Simulation summary

When HfZr₃NbN₅ (No. 160) is calculated with BEEF-vdW, the D(E) averaged from about 0.4 eV below to about 0.4 eV above EF is 0.345 states/eV per atom.